compound	system	method	remark	result
an extra N atom in amorphous WN	in one cell, at the highest saddle of the easiest endless path, with nearby atoms W 1.95, W 2.01, W 2.08, N 2.16, W 2.26 Å away, without zero-point energy	PBEsol on rescaled r²SCAN geometries	not checked against measurements; a saddle's energy may be too low, if the glass itself settled; one hop may have a higher saddle; exchange with the host's own atoms wasn't searched, and may be easier; for H in metallic glasses such barriers are mostly above the measured ones; a learned potential made the glass	permeation activation energy (per atom, referenced to gas-phase N₂) 1.67 eV; diffusion barrier 2.38 eV
an extra O atom in amorphous Ta75Si25	in one cell, at the highest saddle of the easiest endless path, with nearby atoms Ta 1.99, Ta 2.03, Ta 2.04, Ta 2.07 Å away, without zero-point energy	RPBE on rescaled r²SCAN geometries	not checked against measurements; for H in metallic glasses such barriers are mostly above the measured ones; a learned potential made the glass	activation energy Q_p for permeation from gaseous triplet O₂ on a per-atom basis -1.30 eV; diffusion barrier 1.97 eV
excess boron atom in a-Ta₂N	in one cell, at the highest saddle of the easiest endless path, with nearby atoms N 1.61, Ta 2.30, Ta 2.39, Ta 2.49, Ta 2.67, Ta 2.68 Å away, without zero-point energy	r2SCAN	not checked against measurements; for H in metallic glasses such barriers are mostly above the measured ones; a learned potential made the glass	activation energy of permeation (per atom, from α-rhombohedral B) 1.53 eV; diffusion barrier 3.27 eV
excess oxygen atom in a-Ru₇₀Ta₃₀	in one cell, at the highest saddle of the easiest endless path, with nearby atoms Ru 1.99, Ru 2.03, Ru 2.04, Ta 2.16, Ta 2.65 Å away, without zero-point energy	r2SCAN	not checked against measurements; for H in metallic glasses such barriers are mostly above the measured ones; a learned potential made the glass	activation energy Q_p for permeation from gaseous triplet O₂ on a per-atom basis -0.66 eV